Calculated properties

Calculations on a (10-12)-oriented surface of BaHg5 in #191 with DFT (r2SCAN) yield a workfunction of 3.25 eV. Calculations on the (111) surface of YZnGa2 in Cmcm with DFT (r2SCAN) yield a workfunction of 3.91 eV. With DFT (r2SCAN), we obtain for a (112)-oriented surface of W7N in #87 a workfunction of 4.58 eV. With DFT (r2SCAN), we obtain for a (0001)-oriented surface of V3ON in #148 a workfunction of 4.79 eV. Calculations on a (111)-oriented surface of Pd5TlAs in #123 with DFT (r2SCAN) yield a workfunction of 4.65 eV. With DFT (r2SCAN), we obtain for a (112)-oriented surface of HgAsP in #92 a workfunction of 4.93 eV. With DFT (r2SCAN), we obtain for a (001)-oriented surface of CaCuB3As in #139 a workfunction of 3.98 eV. Calculations on a (01-12)-oriented surface of LiLa2Mg3 in #166 with DFT (r2SCAN) yield a workfunction of 2.99 eV. Calculations on a (321)-oriented surface of Mg3Pt3Ge4 in #229 with DFT (r2SCAN) yield a workfunction of 4.13 eV. With DFT (r2SCAN), we obtain for a (310)-oriented surface of Ti3W in #225 a workfunction of 3.59 eV. With r2SCAN+rVV10, we obtain for a (001)-oriented surface of Zn4In2Te5 in #141 a workfunction of 3.15 eV. Calculations on the (010) surface of CrAlGe in Fdd2 with DFT (r2SCAN) yield a workfunction of 4.17 eV.